r2SCAN+rVV10 run on CsAsSeS5 in Pnma, No. 62 finished: shear modulus G = 4 GPa, Young's modulus = 10 GPa
r2SCAN+rVV10 run on CdS2 in P21/c, No. 14 finished: formation energy per atom = -0.49 eV/atom
r2SCAN+rVV10 run on Al2Ti3Se8Br2 in R-3m, No. 166 finished: mass per unit volume = 3.80 g/cm³, decomposition energy (negative if stable) = 132 meV atom⁻¹, E_coh = 4.22 eV/atom
r2SCAN+rVV10 run on AlVSi7O18 in P1, No. 1 finished: calculated electronic band gap = 3.55 eV
DFT (r2SCAN) run on Ru2AlAs in P21, (102) surface finished: surface energy per unit area = 1.76 J m⁻²
DFT (r2SCAN) run on SnSi9 in I-4, No. 82, (001)-oriented surface finished: surface energy per unit area = 1.43 J m⁻²
HSEsol run on BeB12H12 in C2/m, No. 12 finished: formation energy per atom = -0.21 eV/atom
r2SCAN+rVV10 run on HfZr2S6 in P-31m finished: energy cost of exfoliation per unit area (ΔE_exf) = 18.2 meV/Å^2
r2SCAN+rVV10 run on Zr2InCBi in P-3m1 finished: formation energy per atom = -0.67 eV/atom
DFT (r2SCAN) run on ErScAl in I4/mmm, No. 139 finished: mass per unit volume = 5.33 g/cm³, decomposition energy (negative if stable) = 65 meV atom⁻¹, Fermi-level density of states = 0.57 per eV per atom
DFT (r2SCAN) run on DyRuBeSi in P21/m, No. 11 (remark: 4f moments left out) finished: net spin moment = 0.00 μB per atom
the study of doping limits (r2SCAN+rVV10, against HSE06's band edges) run on K2PtP2 in Cmcm, No. 63 finished: p-type doping limit relative to the valence band maximum = -0.73 eV
DFT (r2SCAN) run on InBrF2 in P42/mnm, No. 136 finished: V/N = 18.8 A^3/atom
r2SCAN+rVV10 run on KInGe4Se8S2 in I-4, No. 82 finished: formation energy per atom = -0.48 eV/atom
r2SCAN+U run on La2MgHfO6 in R-3, No. 148 finished: calculated minimum direct energy gap = 5.00 eV
r2SCAN+rVV10 run on TbYSb2 in P4/mmm finished: formation energy per atom = -1.41 eV/atom
DFT (r2SCAN) run on Mo3Ge in P4/nmm finished: V/N = 15.4 A^3/atom
DFT (r2SCAN) run on PrPt5 in P6/mmm, No. 191 (remark: 4f levels left out) finished: calculated electronic band gap = 0.00 eV
hybrid DFT (HSE06) run on BeSiN2 in Pbam, No. 55 finished: calculated electronic band gap = 6.39 eV
hybrid DFT (HSE06) run on Li2PaI6 in Pnma finished: calculated minimum direct energy gap = 3.23 eV, calculated band gap with SOC = 3.00 eV
RPBE run on YbNiGe in Pnma, (101) surface finished: RPBE adsorption energy of C = 2.45 eV
DFT (r2SCAN) run on GaHf3N2 in P63/mmc, No. 194 finished: minimum swap energy ΔE_swap over pairs of unlike atoms = 3.34 eV
DFT (r2SCAN) run on rutile (TiO2), (110)-oriented surface, on: cation finished: adsorption energy for NH3 bound to a cationic metal or metalloid centre = -1.31 eV
DFT (r2SCAN) run on Bi2W2O9 in Pbcn finished: high-frequency dielectric constant ε∞ (r2SCAN) = 5.58
DFT (r2SCAN) run on Nd2Te3O12 in C2/c finished: surface oxygen vacancy formation energy = -0.33 eV
DFT (r2SCAN) run on Ba2C3 in Pnnm, No. 58 finished: shear modulus G = 16 GPa, Young's modulus = 44 GPa
hybrid DFT (HSE06) run on Ba6Bi4O in P4/mnc, No. 128 finished: calculated minimum direct energy gap = 0.33 eV
DFT (r2SCAN) run on Ni2GaSb in Cmcm, No. 63, (010)-oriented surface (remark: on the Ga side of (010), next to Ni) finished: ΔE‡_diss from CH4(g) (r²SCAN) = 1.03 eV, transition-state (TS) energy for CH4 splitting at the r2SCAN level = 1.03 eV, r2SCAN energy of CH4 fragments coadsorbed on neighboring sites = 0.78 eV
HSEsol run on MgAl2P2S in Pmn21 finished: calculated electronic band gap = 2.48 eV
DFT (r2SCAN) run on YbPtCu4 in F-43m, No. 216, (211)-oriented surface finished: surface energy per unit area = 1.54 J m⁻²
r2SCAN+rVV10, with faces that a learned potential relaxed and DFT didn't run on Ta2W3Mo2As2 in I4/mmm, No. 139 finished: nanoparticle formation energy ΔEf at a size of 5 nm, using slab models relaxed only with a machine-learned interatomic potential = 0.023 eV/atom
r2SCAN, against HSE06's band edges run on La3Y5Mg4Te4Se12 in Pm, No. 6, Ca-on-Y substitution (CaY) finished: defect donor level below the conduction band edge = 2.64 eV, acceptor charge transition level referenced to the VBM = 0.29 eV, trap depth of the deepest defect level, relative to the nearest band edge = 0.29 eV, peak position of the acceptor luminescence band = 1.97 eV, classical capture barrier height in the configuration coordinate diagram = 1.99 eV